Simulation summary

We ran r2SCAN meta-GGA on Ca<sub>2</sub>CoGe<sub>4</sub>Pt<sub>3</sub> in P-4m2, #115 and found that its sizes of spin moments (with spin-orbit coupling, Co) is 1.43 μB.

When ScSnY in I4/mmm, #139 is calculated with r2SCAN meta-GGA, the sizes of spin moments (with spin-orbit coupling, Y) is 0.19 μB, the sizes of spin moments (with spin-orbit coupling, Sc) is 0.33 μB and the net spin moment (with spin-orbit coupling) is 0.89 μB per formula unit.

We ran r2SCAN+rVV10 on Sr5Ge2Sb2 in Cmce and found that its sizes of spin moments (with spin-orbit coupling, Ge) is 0.16 μB.

When MnNi<sub>6</sub>W in P4/mmm, #123 is calculated with r2SCAN meta-GGA, the sizes of spin moments (with spin-orbit coupling, Mn) is 3.81 μB.

When AmCoFrS<sub>3</sub> in Cmcm, #63 is calculated with r2SCAN+rVV10, the sizes of spin moments (with spin-orbit coupling, Co) is 2.26 μB, the sizes of spin moments (with spin-orbit coupling, Am) is 5.52 μB and the sizes of spin moments (with spin-orbit coupling, S) is 0.15 μB.

We ran r2SCAN meta-GGA on Cu(IO3)2 in P21 and found that its sizes of spin moments (with spin-orbit coupling, Cu) is 0.69 μB.

When Ir<sub>3</sub>MnZr<sub>2</sub> in R-3m, #166 is calculated with r2SCAN meta-GGA, the sizes of spin moments (with spin-orbit coupling, Mn) is 3.20 μB.

We ran r2SCAN+rVV10 on SnTe<sub>4</sub>V in C2/m, #12 and found that its sizes of spin moments (with spin-orbit coupling, V) is 1.79 μB.

We ran r2SCAN+rVV10 on Br<sub>2</sub>Cl<sub>4</sub>OsTl<sub>2</sub> in C2/m, #12 and found that its sizes of spin moments (with spin-orbit coupling, Os) is 1.04 μB.

We ran r2SCAN meta-GGA on B<sub>4</sub>PuW in Pbam, #55 and found that its sizes of spin moments (with spin-orbit coupling, Pu) is 4.07 μB.

We ran r2SCAN meta-GGA on BeCsF<sub>6</sub>Hg in C2, #5 and found that its sizes of spin moments (with spin-orbit coupling, Hg) is 0.29 μB.

We ran r2SCAN meta-GGA on SbTi<sub>3</sub> in Pm-3m, #221 and found that its sizes of spin moments (with spin-orbit coupling, Ti) is 0.54 μB.